First-principles data

Compound & Space group & Method & Calculated minimum direct band gap [eV] \\
\hline
AlGaScN$_3$ & I4mm, No. 107 & PBE0 & 2.751 \\